We ran MS-PBEl on rutile vanadium dioxide (space group P4₂/mnm, No. 136) and found that its density of electronic states g(E) within roughly 0.2 eV on either side of the Fermi level is 0.423 states/eV per atom, its spin polarization near the Fermi level is 100 % and its maximum site-projected spin moment is 1.129 μB.
We ran HSE06 on Sr4Sb2S (space group I4/mmm) and found that its E_form is -1.39 eV atom⁻¹.
We ran BEEF-vdW on tetragonal MgSnSe₂ (space group P4/mmm, No. 123) and found that its density of electronic states g(E) within roughly 0.2 eV on either side of the Fermi level is 0.079 states/eV per atom.
As measured, WC (hexagonal, P-6m2) has a density of 15.77 g/cm³ (X-ray density). When WC (space group F-43m) is calculated with r2SCAN, the mass per unit volume is 12.65 g/cm^3, the mean nearest-neighbour (NN) spacing is 2.029 Å, the unit-cell parameter a is 4.685 Å and the minimum pair distance r_min around W sites is 2.029 Å.
When rhombohedral Co₄NiVS₈ (space group R3m, No. 160) (+1% equibiaxial strain in (0001)) is calculated with r2SCAN (remark: doubtful: the gap is so narrow that the bands may be crossed or inverted), the calculated electronic band gap is 0.08 eV.
We ran rSCAN on tetragonal SrMnHgGa₂ (space group P4/mmm, No. 123) and found that its density of electronic states g(E) within roughly 0.2 eV on either side of the Fermi level is 0.394 states/eV per atom, its spin polarization near the Fermi level is 4.37 % and its maximum site-projected spin moment is 2.307 μB.
When hexagonal U₂Ta (space group P6/mmm, No. 191) is calculated with PET-MAD-S 1.6 (machine-learned potential), the volume is 19.2 Å³ per atom.
When Fe7Si2O12 (space group C2/c) is calculated with LDA, the E_form is -1.81 eV atom⁻¹.